Computed values

Compound, Symmetry, System, Functional, Remark, Result
Mg3CdTe4, "R3m, no. 160", -, r2SCAN+D3(BJ)-ATM, -, ε∞ (isotropic average) 5.493; zero-frequency electronic refractive index (directional average) 2.344; birefringence (ne − no) -0.022
KTe, Pbam, on the lattice of RbTe, GGA-PBEsol, doubtful, ε∞ (isotropic average) 7.040; zero-frequency electronic refractive index (directional average) 2.653
Cs2TiBr4Cl2, I4/mmm, -, r2SCAN+D3(BJ)-ATM, -, ε∞ (isotropic average) 3.488; zero-frequency electronic refractive index (directional average) 1.868
Hg3Mg4Se7, R3, -, GGA-PBEsol, doubtful, ε∞ (isotropic average) 7.225; zero-frequency electronic refractive index (directional average) 2.688